Task: estimate the HSE06 result for Be₃Se₄Zn (P4̄3m).
Answer: net magnetic moment μ 0.00 μ_B/atom

Task: estimate the r2SCAN+U result for Ca₈NaO₅₀Si₁₀SmTi₁₀ (P1) (remark: 4f moments left out).
Answer: net magnetic moment μ 0.00 μ_B/atom

Q: What does r²SCAN give for Tb₅TlZn₄ (R3̄m) (remark: 4f moments left out)?
A: The net magnetic moment μ is 0.07 μ_B/atom.

Task: estimate the r²SCAN result for a F interstitial (Fᵢ) in Ag₂Pt₃ (R3̄m).
Answer: interstitial fluorine binding energy -0.61 eV, volume change on inserting one F atom 16.3 Å3 and change in total cell magnetisation on addition of one fluorine atom 0.00 Bohr magnetons

Task: estimate the r2SCAN+rVV10 result for Ba₂Se₄Si (P2₁/m).
Answer: theoretical density 4.88 g/cm^3, formation energy with respect to competing phases -82 meV per atom and cohesive energy per atom 4.58 eV atom⁻¹
Measurements on Ba2Se4Si (P21/m) find a density of 4.9 g/cm³ (monoclinic, calculated from X-ray cell).

Task: estimate the r2SCAN+rVV10 result for Li3GdI3Br3 (Cm).
Answer: B0 17 GPa

Q: What does HSE06, of the electrons alone, at long wavelengths give for wolframite-type GaO₄Ta?
A: The refr. index is 2.086 and the Δn is 0.097.

Task: estimate the TDDFT on the F centre (PBE0, in an embedded cluster) result for Mg₅S₄Te (I4/mmm).
Answer: TDDFT ⟨E_abs⟩ of the F center 3.06 eV, photon energy hν of the lowest F-centre band component (TDDFT) 2.97 eV and F-center band splitting (TDDFT) 0.12 eV

Q: What does QSGW give for CSY₂ (R3̄m)?
A: The calculated energy gap is 0.66 eV.

Q: What does r²SCAN give for the B₂BeIr₅Sc₂(101) surface (P4/mbm)?
A: The γ_surf is 2.56 J/m^2.

Task: estimate the r²SCAN result for Ga₂GeO₅ (Cmcm).
Answer: r2SCAN electronic dielectric constant 3.66

Q: What does DD-r2SCANH with spin-orbit coupling give for B₁₀Ba₄ClF₂NaO₁₈ (P2₁/c)?
A: The calculated energy gap is 8.63 eV.

Task: estimate the the RPA on formation and cohesion (on r2SCAN's orbitals) result for In₃Te₄ (R3̄m) (remark: from fcc In).
Answer: formation energy in the random phase approximation -0.36 eV atom⁻¹

Q: What does HSE06 give for CuInSnSe4 (I-4)?
A: The enthalpy of formation is -0.50 eV atom⁻¹.

Q: What does r²SCAN give for Na₃P₆Pd₂₀ (Fm3̄m)?
A: The G-modulus is 42 GPa and the Young's modulus of elasticity is 115 GPa.

Q: What does r2SCAN+U give for FeO (Immm)?
A: The ΔG_OH* is 0.58 eV, the overpotential for the oxygen evolution reaction (OER) is 0.88 V and the ΔG_O* − ΔG_OH* is 2.11 eV.

Q: What does r²SCAN give for Ce5Ru3Al2 (P1)?
A: The atomic volume is 23.2 A^3/atom.

Q: What does r2SCAN+D4 give for As2Se (P-3m1)?
A: The elongation of the Wulff shape is 1, the surface area fraction of the dominant form on the equilibrium crystal shape is 57 % and the Wulff crystal sphericity is 0.77.

Q: What does HSE06+D3 give for CuAlSeS (I212121)?
A: The calculated energy gap is 2.76 eV.

Q: What does r²SCAN give for BaGa₂Ir₂ (Fddd)?
A: The G-modulus is 35 GPa and the Young's modulus of elasticity is 94 GPa.

Task: estimate the HSE06 result for NaO₆SbSrZr (F4̄3m).
Answer: calculated energy gap 5.47 eV

Task: estimate the r²SCAN result for the CuIr₂Tb₂(101) surface (Immm).
Answer: work function Φ 2.99 eV

Q: What does GGA-PBEsol give for Mn3Pd5 (Cmmm)?
A: The enthalpy of formation is -0.20 eV atom⁻¹.

Task: estimate the G0W0 with the Bethe-Salpeter equation (from r2SCAN) result for HfO₈W₂ (C2/c).
Answer: calculated G0W0+BSE optical gap 4.63 eV, lowest zero-momentum exciton energy EX (G0W0/BSE) 4.65 eV and calculated excitonic binding energy entering the optical bandgap 1.06 eV